DFT results

compound  symmetry  system  method  remark  result
VCu3  Pm-3m  -  MVS  -  density of states within about 0.2 eV of the Fermi energy 0.539 states/eV per atom; mean Fermi speed 4.130 10⁵ m/s; spin polarization around the Fermi energy -10.65 %; highest spin moment of any atom 2.211 μB
Nb5Ni2  I4/mmm  on the lattice of Nb5Pd2  MACE-MPA-0 (machine-learned potential)  -  c$_{44}$ 29.17 GPa; Poisson's ratio (Hill) 0.350; longitudinal sound velocity v$_l$ (polycrystalline) 4.719 km/s; polycrystalline transverse sound velocity 2.266 km/s; Debye temperature from elastic wave velocities 293.3 K
Cs$_2$Sr$_2$PAs  P4mm  -  DFT-PBEsol  -  bulk modulus B$_0$ 20 GPa
Cd4SSe3  Pmm2  on the lattice of Hg4SSe3  evGW0@r2SCAN  -  calculated minimum vertical band gap 1.563 eV
Ba$_2$SrMgTe$_4$  P2/m  -  DFT-r2SCAN  -  mass per unit volume 4.924 g/cm³; mean NN distance 3.264 Å; unit-cell edge length a 8.226 Å; b 4.736 Å; lattice parameter c 8.236 Å; lattice angle β of the conventional cell 109.5 °
Cr$_7$Al  I4/mmm  -  PBEsol+DMFT  -  highest long-lived on-site d-electron moment in the paramagnetic (PM) phase 0.267 μB; maximum short-time (τ = 0) d-shell moment 1.998 μB; mass enhancement m*/m 1.299
Pb$_2$ZrO$_2$Se$_2$  I4/mmm  -  SevenNet-0 (machine-learned potential)  -  softest optical mode frequency at q = 0 (negative if unstable) -48.53 1/cm
VAu$_5$Ag$_2$  I4/mmm  -  SevenNet-0 (machine-learned potential)  without LO-TO splitting  maximum zone-center phonon frequency (no LO-TO splitting) 125 1/cm